Computed values

When a Cl substitutional on O in monoclinic zirconium dioxide (charge 0, spin 1/2, on the O site with 3 Zr at a mean 2.09 Å, about C1 symmetry, nucleus: Zr with 7 O at 2.03 to 2.32 Å, 4.02 Å from the atom with the most spin) is calculated with r2SCAN on HSE06 geometries (remark: not checked against measurements), the quadrupole interaction constant eQV_zz/h for zirconium-91 is -26.8 MHz.